Calculated properties

We ran r2SCAN ΔSCF on the O atom (of those within 4 Å) whose 1s level changes most at an O vacancy (charge +2) in amorphous indium gallium zinc oxide with an atomic ratio of In:Ga:Zn = 1:1:4 (remark: not checked against measurements; a learned potential made the glass; some sites include a lasting rearrangement of the glass) and found that its 1σ scatter in ΔEB(O 1s) over 24 sites is 0.45 eV.

When the [Cr(C2H8NO)(OH)(H2O)4]3+ cation in aqueous media (octahedral, quartet, ligand bound by 1 alcohol OH, protonated at amine N and coordinated alcohol O; ligand, in any protonation state: ethanolamine) is calculated with ωB97M-V/SMD//B3LYP-D4 with no outer waters, the HOMO energy is -10.709 eV, the lowest unoccupied MO energy (orbital may be spatially diffuse) is -0.069 eV, the ΔG_solv (implicit solvent) is -1784.1 kJ/mol and the molecular dipole moment referenced to the center of mass is 5.24 D.

When the loss of NiPr2 from ScCl2(NiPr2) to give ScCl2 in the gas phase is calculated with B2GP-PLYP-D3(BJ)//ωB97X-D3(BJ) (remark: not checked against measurements), the BDE at 0 K is 4.28 eV.

When gaseous Pt(CO)2 (name: dicarbonylplatinum) is calculated with binary-encounter-Bethe (BEB) theory on G0W0 levels//ωB97X-D3(BJ) (remark: not checked against measurements), the total electron-impact ionization cross section at 10 eV is 0.411 Å², the total electron-impact ionization cross section at 12 eV is 1.47 Å², the total electron-impact ionization cross section at 15 eV is 2.96 Å², the total electron-impact ionization cross section at 20 eV is 5.42 Å², the total electron-impact ionization cross section at 30 eV is 9.24 Å² and the total electron-impact ionization cross section at 50 eV is 12.4 Å².

When F on O's site next to Hf on Si's site in alpha-quartz SiO2 (P3221) (charge 0, spin 1/2, about C1 symmetry, nucleus: Si with 3 O at 1.61 to 1.62 Å, with the most spin) is calculated with r2SCAN on HSE06 geometries (remark: this charge is never the stable one; the isotropic part lacks core polarization), the isotropic hyperfine constant a(²⁹Si) is -744 MHz and the anisotropic ²⁹Si hyperfine constant b (A∥ = a + 2b) is -41.9 MHz.

When the Rh(CHD)* → Rh* + CHD* step on Rh(100) (chd: 1,3-cyclohexadiene) is calculated with rev-vdW-DF2 (remark: the barrier may be far too high, as the path may not begin at the reactant's lowest pose; DFT didn't follow the whole path), the Rh-C bond length in the transition state (breaking bond) is 2.19 Å, the magnitude of the imaginary vibrational wavenumber at the saddle point, slab kept rigid is 90 1/cm, the q_ads(TS), net Bader charge is -0.02 e and the ZPE difference between transition state and initial state is -0.12 eV.

We ran DD-r2SCAN on sulfur on the oxygen site (SO) in rutile tin dioxide (M_tot = 1 μ_B at q = +1, M_tot = 0 μ_B at q = 0) (remark: one charge is never the lowest (negative U)) and found that its (1+/0) donor level above the valence band is 1.65 eV and its donor ionization energy (1+/0) is 2.34 eV.

When a Zn atom (bonded to 3 O; to 4 O without the defect; 2.65 Å from the defect) at an O vacancy (charge +2; the missing O was bonded to 1 In, 1 Ga and 2 Zn; nearest metals Ga at 2.5 Å, In at 2.6 Å, Zn at 2.6 Å, Zn at 3.4 Å and Ga at 3.5 Å) in amorphous indium gallium zinc oxide with an atomic ratio of In:Ga:Zn = 1:2:1 is calculated with r²SCAN (remark: not checked against measurements; a learned potential made the glass; without the cell's charged background, about 0.2 eV higher per unit of positive charge; with the core hole its sign may differ), the initial-state contribution to the Zn 1s binding energy shift from the average over Zn atoms in the defect-free film is 1.20 eV and the Zn 1s BE shift (initial state only, same atom, defective minus pristine) is 1.07 eV.

We ran PBEsol on r2SCAN geometries on a tin interstitial defect (Sn(i)) in titanium silicon carbide (P6_3/mmc) (remark: not checked against measurements; it pushes an atom of Si off its site) and found that its dissolution energy of Sn, referenced to bulk Sn is 1.48 eV.

We ran GGA-PBEsol on a random distribution of interstitial nitrogen in Ru2Al3 (I4/mmm) (6.0 defects per 100 lattice sites) and found that its typical N–N nearest-neighbor distance is 3.41 Å, its typical interatomic distance from nitrogen to the closest ruthenium atom is 2.13 Å, its typical interatomic distance from nitrogen to the closest aluminum atom is 1.86 Å, its typical Ru–Ru nearest-neighbor distance is 3.04 Å, its typical interatomic distance from ruthenium to the closest aluminum atom is 2.52 Å and its typical Al–Al nearest-neighbor distance is 2.67 Å.

When F on O's site in HfZrO4 (Pc) (on the O site with 1 Hf + 2 Zr neighbours at a mean 2.11 Å, net spin 1 μB at charge 0 and 0 μB at charge -1) is calculated with r²SCAN (remark: one charge would lose its carrier to a band; the host also self-traps holes; such values missed their lab check), the 0 K emission peak width (FWHM) for capture of a VBM hole by the -1 charge state is 0.47 eV.

We ran LC-ωPBE-D3(BJ)/SMD//B3LYP-D4 on the aqueous cleavage of the Si-N bond of Si(NHSiH3)(NH2)2-NH2 (a cluster model of silicon nitride) by H2PO4⁻ (3 further explicit waters, etchant at 1 mol/L, associative path) (remark: this method missed its lab check; the change with temperature is unreliable; ωB97M-V's Si-N barriers are far below those from measured etch rates) and found that its base-10 logarithm of the per-bond Eyring rate in s⁻¹ at 80 °C and an etchant concentration of 1 mol L⁻¹ is 7.8 and its base-10 logarithm of the per-bond Eyring rate in s⁻¹ at 160 °C and an etchant concentration of 1 mol L⁻¹ is 6.9.

We ran HSE on a defect pair of sulfur on the carbon site and a carbon vacancy defect (SC–VC) in 4H-silicon carbide (P6_3mc) (4H polytype, charge +1, spin 1/2, on the hexagonal site of C and the quasi-cubic site of C, about Cs symmetry, nucleus: Si with 4 C at 1.87 to 1.90 Å, 3.07 Å from the atom with the most spin, mean of 2 alike) (remark: rough, as it's sensitive to the k-mesh; the isotropic part lacks core polarization) and found that its eigenvalue of A(²⁹Si) closest to zero is -3.01 MHz, its ²⁹Si hyperfine parameter A2 (principal values ordered by magnitude) is -3.41 MHz and its silicon-29 hyperfine interaction along the principal axis of strongest coupling is -10.7 MHz.

When an ordered monolayer of the thiol C7H8S (R-SH → RS* + ½ H2, R = benzyl) on clean Ir(111) (4.49 molecules per square nanometre, with 2 in the computational cell) is calculated with rev-vdW-DF2 (remark: not checked against measurements), the work function of the bare surface is 5.79 eV.

We ran optB88-vdW//rev-vdW-DF2 on the reaction Ru(CH3)Cp(CO)2* → Ru(CH2)Cp(CO)2* + H* on Ru(0001) precovered with 1.9 (Cp) per nm² (1.59 nm² cell) (remark: the same calculation in rev-vdW-DF2 missed its lab check on clean surfaces' barriers) and found that its ETS − EIS, with the adsorbed reactant as initial state is 0.67 eV and its ETS relative to the gas-phase reactant is -2.07 eV.

We ran ωB97M-V/SMD//B3LYP-D4 on the first transition state in the aqueous cleavage of the Si-O bond of Si(OH)2F-OSiH3 (a cluster model of SiO2) by HF2⁻ (no further explicit waters, etchant at 1 mol/L, associative path; at this point: Si-F forms) and found that its Si–O(leaving group) Wiberg bond index is 0.72, its central Si atomic charge (IAO) is 1.98 e, its IAO charge on the leaving O is -1.02 e and its Si-F Wiberg bond order (forming bond) is 0.17.

When interstitial H (charge +1) in amorphous InGaZnO4 (cooled at 3 K/ps) is calculated with r²SCAN (remark: not checked against measurements; a learned potential made the glass; without the cell's charged background, about 0.2 eV higher per unit of positive charge; with the core hole its sign may differ; some sites include a lasting rearrangement of the glass), the initial-state ΔEB(O 1s) (mean for non-hydroxyl O within 4 Å of the defect, referenced to the same atoms in the defect-free cell, averaged over 33 sites) is 0.07 eV, the ΔBE(O 1s) (initial state, with defect minus without for the same atoms, mean over non-OH O at r ≤ 4 Å from the defect, min over 33 sites) is -0.07 eV and the maximum over 33 defect sites of the mean initial-state O 1s core-level binding-energy shift of non-hydroxyl O atoms within 4 Å of the defect, relative to the same atoms without the defect is 0.21 eV.

We ran HSE on Mg on Ga's site next to interstitial H in zinc-blende GaP (F-43m) (charge -1, spin 1/2, about Cs symmetry) (remark: this charge is never the stable one) and found that its total net spin on gallium atoms is 0.37 electrons, its total net spin on hydrogen atoms is 0.21 electrons, its total net spin on magnesium atoms is 0.04 electrons and its total net spin on phosphorus atoms is 0.38 electrons.

When one impact of a neutral 25 eV Ar atom on bare amorphous Al2O3 (incident along the normal, on a line that passes 0.79 Å from O 0.6 Å below the top and 0.88 Å from Al 1.2 Å below the top, slab at 0 K, at the moment of the greatest force on the projectile) is calculated with r²SCAN (remark: not checked against measurements; one trajectory, not a mean; a learned potential made the glass), the potential energy referenced to the undisturbed surface and a distant projectile is 13.51 eV.

When an O atom (bonded to 1 In and 2 Ga; 2.80 Å from the defect) at an O vacancy holding one H (charge +1; as H on metal; the missing O was bonded to 3 Ga; nearest metals Ga at 1.9 Å, Ga at 2.1 Å, Ga at 2.4 Å, Ga at 3.4 Å and Ga at 3.6 Å) in amorphous ternary oxide containing indium and gallium in a mole ratio of 1 to 5 is calculated with r²SCAN (remark: such values missed their lab check; a learned potential made the glass; includes a lasting rearrangement of the glass), the nuclear quadrupole coupling constant C_Q of ¹⁷O is 4.59 MHz and the quadrupole asymmetry parameter η is 0.43.

When gallium vacancy in the vicinity of the interface between a pseudomorphic Al0.25Ga0.75N layer and GaN(0001) (1.0 Å into GaN from interface 1, Ga-polarity (0001) face of GaN touching Al0.25Ga0.75N, 4 bonds to N) is calculated with r²SCAN (remark: one site in one model; a broken-symmetry spin state; the same calculation in HSE06 missed its lab check), the effective correlation energy U for defect charge q = 0 is 0.90 eV.

When CH3CHCHC adsorbed on the Si-terminated (10-11) surface of hexagonal MoSi2 is calculated with rev-vdW-DF2, the nearest surface Si distance from adsorbate C is 1.89 Å, the nearest surface Mo distance from adsorbate C is 2.42 Å, the longest C–C bond in the adsorbed species is 1.52 Å and the d(C–H) in the adsorbate is 1.10 Å.

When the reaction SiH3Cl(g) → SiH2Cl* + H* (dissociative adsorption) at neighbouring atoms of two dimers in one row (bare Ge and bare Ge) on 2×1 reconstruction of the clean Si(001) surface (lateral cell area of 2.36 nm²) is calculated with transition-state theory on r2SCAN+rVV10 (remark: this method missed its lab check on barriers; a state with two lone dangling bonds may have a lower, spin-polarized form), the log10 k (s⁻¹) for barrier crossing from the adsorbed state, 800 °C is 9.0 and the log10 k (s⁻¹) for barrier crossing from the adsorbed state, 1000 °C is 9.4.

We ran RPBE//rev-vdW-DF2 on the cleavage of AlHCl2* into AlCl2* and H* on Al/Cu-terminated η2-CuAl(001) (setting with b shortest and a longest) and found that its ETS − EIS, with the adsorbed reactant as initial state is 0.80 eV and its ETS relative to the gas-phase reactant is -0.50 eV.

We ran HSE06 on r2SCAN geometries on an H atom (of a hydroxyl; nearest O at 0.997 and 1.56 Å; its O has Zn at 1.90 Å (which has 4 O), Zn at 2.21 Å (5 O), In at 2.30 Å (6 O)) at interstitial H (charge -1; as a hydroxyl; nearest metals Zn at 2.3 Å, Zn at 2.4 Å, Ga at 2.6 Å, Zn at 2.6 Å and In at 3.0 Å) in amorphous indium gallium zinc oxide with an atomic ratio of In:Ga:Zn = 1:3:6 (remark: such values missed their lab check, which had only other elements; a learned potential made the glass; metals trap two of the electrons, and in HSE06 such forms are almost never as stable as charge +1; includes a lasting rearrangement of the glass) and found that its ²H quadrupole coupling constant C_Q is 0.191 MHz and its quadrupole asymmetry parameter η is 0.06.

When an In atom (bonded to 5 O; 3.57 Å from the defect) at interstitial H (charge -1; as a hydroxyl; nearest metals Zn at 2.4 Å, Zn at 2.5 Å, In at 2.7 Å, In at 2.8 Å and In at 3.0 Å) in amorphous ternary oxide containing indium and zinc in a mole ratio of 2 to 1 is calculated with r²SCAN (remark: not checked against measurements; a learned potential made the glass; metals trap two of the electrons, and in HSE06 such forms are almost never as stable as charge +1; includes a lasting rearrangement of the glass; without the cell's charged background, about 0.2 eV higher per unit of positive charge; with the core hole its sign may differ), the initial-state contribution to the In 1s binding energy shift from the average over In atoms in the defect-free film is 0.42 eV and the In 1s BE shift (initial state only, same atom, defective minus pristine) is 0.41 eV.

When a freestanding (010)-oriented HfO2 thin film 6 cation layers thick, cut from the ferroelectric orthorhombic Pca2_1 phase (polarization along c, NH substituted for O on both surfaces, 2 per surface per 26 Å² cell) is calculated with one-shot HSE06 on r2SCAN+rVV10 orbitals and geometries (remark: not checked against measurements; sensitive to the arrangement of H; the k-mesh can miss a band edge), the electron affinity from the bulk CBM, averaged over both surfaces is 0.71 eV.

We ran PBEsol on HSE06 geometries on Ge on Ga's site next to Mn on Ga's site in wurtzite GaN (P63mc) (charge +1, spin 2, about C1 symmetry, nucleus: Ga with 4 N at 1.93 to 1.95 Å, 3.21 Å from the atom with the most spin) (remark: the isotropic part lacks core polarization) and found that its isotropic hf interaction constant a of ⁶⁹Ga is 19.7 MHz and its anisotropic part (A∥ − a_iso)/2 of the ⁶⁹Ga hyperfine interaction is 1.18 MHz.

We ran ωB97M-V//ωB97X-D3(BJ) on the gas-phase ligand exchange BCl(CH2CH3)2 + Zn(C2H5)2 → B(CH2CH3)3 + Zn(C2H5)Cl and found that its Eckart transmission coefficient for the highest-energy transition state at 100 °C is 1, its Eckart transmission coefficient for the highest-energy transition state at 200 °C is 1, its Eckart transmission coefficient for the highest-energy transition state at 300 °C is 1 and its Eckart transmission coefficient for the highest-energy transition state at 400 °C is 1.

When the reaction Ti-O + HCl → Ti-Cl + H-O of one molecule with one Ti-O bond in amorphous phase of TiO2 (lowest located in a site search for this bond type) is calculated with PBE0-D3(BJ) on r2SCAN+rVV10 geometries (remark: the same calculation in r2SCAN+rVV10 missed its lab check on reaction energies; a learned potential made the glass; the search is unsure in glasses with a metal; the attacked bond doesn't fully break), the product-state energy with the free molecule plus empty glass as the zero of energy (negative = more stable) is -0.60 eV.

When SiH2Cl2(ad) → SiHCl2(ad) + H(ad) on Co/Si-terminated CoSi(100) precovered with 8.5 × 10¹⁴ Cl atoms/cm² (lateral cell area: 1.17 nm²) is calculated with RPBE//rev-vdW-DF2 (remark: not checked against measurements; the surface itself rearranges; it may split as it lands), the surface reaction energy ΔE, each adsorbate in its own cell is 1.93 eV.

We ran r2SCAN+rVV10 on Al solute at the Mo(110)∥BLG coincidence-lattice interface (1.12 nm² per solute atom, 16:22 coincidence of surface unit cells, 6.2° in-plane rotation, strain in graphene of -0.1% and -2.6%) (remark: not checked against measurements; an idealized interface, with no sites tried inside the graphene) and found that its fracture-surface segregation energy of a solute in Mo, from a bulk substitutional site to the Mo fracture surface, negative if bound is -0.96 eV.